DFT (PBEsol) run on cubic boron nitride, +1.2% [001] uniaxial strain finished: energy relative to the unstrained structure = 1.703 meV/atom, σ (uniaxial, tension positive) = 8.732 GPa
GFN1-xTB (tight binding) run on GaAlPAs in R3m, -3% uniaxial strain along [0001] finished: energy relative to the unstrained structure = 7.004 meV/atom, σ (uniaxial, tension positive) = -3.369 GPa
DFT (PBEsol) run on Cs5H3F2 in C2/m, +2.4% biaxial strain in the (001) plane, other dimensions held finished: energy relative to the unstrained structure = 3.510 meV/atom, half-trace of the in-plane stress tensor (compression negative) = 0.773 GPa
MS2 run on beta-cristobalite silicon(IV) oxide in I4̄2d, +1.6% (001) biaxial strain finished: energy relative to the unstrained structure = 0.972 meV/atom, half-trace of the in-plane stress tensor (compression negative) = 0.697 GPa
MS-B86bl run on AgBiOTe in P4/nmm, +2.25% shear strain between [001] and [110] finished: energy relative to the unstrained structure = 0.736 meV/atom, shearing stress (τ) = 0.571 GPa
r²SCAN+rVV10 run on La₃Tl₃S₃TeSe₂ in Cm, [100], [010] shear strain component = +5.4% finished: energy relative to the unstrained structure = 6.901 meV/atom, shearing stress (τ) = 1.311 GPa
DFT (PBEsol) run on ordered AlP₀.₈As₀.₂ in I4̄m2, -2.4% [100] uniaxial strain finished: energy relative to the unstrained structure = 4.724 meV/atom, σ (uniaxial, tension positive) = -2.999 GPa
PET-OMat-S (machine-learned potential) run on wurtzite cadmium monosulfide in P6₃mc, +1% [11̄00] uniaxial strain finished: energy relative to the unstrained structure = 0.410 meV/atom, σ (uniaxial, tension positive) = 0.498 GPa